Simulation summary

Zr2Ti19Al39 (space group Pmmm) by r2SCAN -> ΔH_f -0.46 eV/atom
monoclinic Si9O4N6 (space group P21, monoclinic) by r2SCAN -> ΔH_f -1.61 eV/atom
rhombohedral Sc3Ti2B4C2H2 (space group R-3m, rhombohedral) by r2SCAN -> ΔH_f -0.87 eV/atom
tetragonal Ti2Si3As (space group I-4m2, tetragonal) by r2SCAN -> ΔH_f -0.56 eV/atom